DFT results

Calculations on an interstitial H atom neighboring a Sc-for-Al substitution in wurtzite AlN (P63mc, #186) (charge -1, atom: Sc with 1 H at 1.83 Å and 4 N at 2.07 to 2.12 Å, part of the defect) with PBEsol ΔSCF on r2SCAN geometries (remark: such values missed their lab check, which had only other elements) yield a core-level Sc 2p binding-energy shift (relative to Sc on Al's site at charge 0) of -0.87 eV.

With r2SCAN ΔSCF, we obtain for an O vacancy neighboring a Sc-for-Hf substitution in HfZrO4 (hafnium zirconium oxide) (Pc, #7) (polar orthorhombic phase, Hf and Zr in alternate (001) planes, charge -1, on the O site with 2 Hf at 2.13 to 2.25 Å and 2 Zr at 2.13 to 2.26 Å, atom: Sc with 6 O at 2.06 to 2.25 Å, part of the defect) (remark: such values missed their lab check, which had only other elements) a core-level Sc 2p binding-energy shift (relative to Sc on Hf's site at charge -1) of -1.01 eV, an initial-state part of the Sc 2p shift (relative to Sc on Hf's site at charge -1) of -0.33 eV and a final-state (screening) part of the Sc 2p shift (relative to Sc on Hf's site at charge -1) of -0.68 eV.